formula  symmetry  theory  result  experimental value
rhombohedral TaNb(PO4)3  R3c  r2SCAN shifted to the HSE06 gap  refractive index at long wavelengths 1.81; electronic permittivity 3.27; refractive index at 589 nm 1.91; birefringence at long wavelengths 0.071; birefringence at 589 nm 0.487; onset of direct absorption at 1 per μm 1.77 eV  -
C6H6N4O2  P-1  r2SCAN+rVV10 shifted to the HSE06 gap  refractive index at long wavelengths 1.78; electronic permittivity 3.18; refractive index at 589 nm 1.83; birefringence at long wavelengths 0.341; birefringence at 589 nm 0.372; Abbe number 25  -
NdAsO4  I41/a  r2SCAN shifted to the HSE06 gap  refractive index at long wavelengths 1.87; electronic permittivity 3.50; refractive index at 589 nm 1.90; birefringence at long wavelengths 0.020; birefringence at 589 nm 0.021; Abbe number 54  -
monoclinic Cs2SmYS4  P2/m  r2SCAN+rVV10 shifted to the HSE06 gap  refractive index at long wavelengths 2.18; electronic permittivity 4.73; refractive index at 589 nm 2.28; birefringence at long wavelengths 0.060; birefringence at 589 nm 0.076; Abbe number 15  -
monoclinic LiNpTi2O8  C2/m  r2SCAN shifted to the HSE06 gap  refractive index at long wavelengths 2.32; electronic permittivity 5.36; refractive index at 589 nm 2.44; birefringence at long wavelengths 0.130; birefringence at 589 nm 0.170; onset of direct absorption at 1 per μm 2.71 eV  -
orthorhombic BaCa2(CO3)2F2  Cmcm  r2SCAN shifted to the HSE06 gap  refractive index at long wavelengths 1.61; electronic permittivity 2.59; refractive index at 589 nm 1.62; birefringence at long wavelengths 0.125; birefringence at 589 nm 0.131; Abbe number 72  refractive index = 1.612 (podlesnoite, at 589 nm, middle principal value)
trigonal LaHfTaO6  P-31c  r2SCAN shifted to the HSE06 gap  refractive index at long wavelengths 1.99; electronic permittivity 3.94; refractive index at 589 nm 2.02; birefringence at long wavelengths 0.071; birefringence at 589 nm 0.075; Abbe number 40  -
monoclinic Cs2VH4F10  P21/c  r2SCAN+U shifted to the HSE06 gap  refractive index at long wavelengths 1.45; electronic permittivity 2.12; refractive index at 589 nm 1.47; birefringence at long wavelengths 0.059; birefringence at 589 nm 0.062; Abbe number 63  -
cubic RaPo  Fm-3m  r2SCAN shifted to the HSE06 gap+SOC  refractive index at long wavelengths 2.56; electronic permittivity 6.56; refractive index at 589 nm 2.93; onset of direct absorption at 1 per μm 1.56 eV; calculated onset above band gap 0.07 eV; onset of direct absorption at 10 per μm 2.12 eV  -
tetragonal CaMg30MnO32  P4/mmm  r2SCAN+U shifted to the HSE06 gap  refractive index at long wavelengths 1.71; electronic permittivity 2.92; refractive index at 589 nm 1.73; birefringence at long wavelengths 0.002; birefringence at 589 nm 0.002; Abbe number 62  -
triclinic C24H18N4  P-1  r2SCAN+rVV10 shifted to the HSE06 gap  refractive index at long wavelengths 1.87; electronic permittivity 3.52; refractive index at 589 nm 1.96; birefringence at long wavelengths 0.328; birefringence at 589 nm 0.433; Abbe number 13  -
monoclinic C18H14N2O2S2  P21/c  r2SCAN+rVV10 shifted to the HSE06 gap  refractive index at long wavelengths 2.07; electronic permittivity 4.27; refractive index at 589 nm 2.36; birefringence at long wavelengths 0.851; birefringence at 589 nm 1.404; onset of direct absorption at 1 per μm 2.68 eV  -
orthorhombic YBi3O4Cl4  Pmm2  r2SCAN+rVV10 shifted to the HSE06 gap  refractive index at long wavelengths 2.24; electronic permittivity 5.02; refractive index at 589 nm 2.31; birefringence at long wavelengths 0.127; birefringence at 589 nm 0.139; Abbe number 25  -
rhombohedral CsKI2  R-3m  r2SCAN+rVV10 shifted to the HSE06 gap  refractive index at long wavelengths 1.72; electronic permittivity 2.94; refractive index at 589 nm 1.75; birefringence at long wavelengths 0.006; birefringence at 589 nm 0.007; Abbe number 27  -
Lu2Co(SO4)2(TeO3)2  P-1  r2SCAN+U shifted to the HSE06 gap  refractive index at long wavelengths 1.80; electronic permittivity 3.23; refractive index at 589 nm 1.82; birefringence at long wavelengths 0.093; birefringence at 589 nm 0.103; Abbe number 42  -
uzonite (tetraarsenic pentasulfide)  -  r2SCAN+rVV10 shifted to the HSE06 gap  refractive index at long wavelengths 2.58; electronic permittivity 6.68; refractive index at 589 nm 2.79; birefringence at long wavelengths 0.145; birefringence at 589 nm 0.175; onset of direct absorption at 1 per μm 2.81 eV  -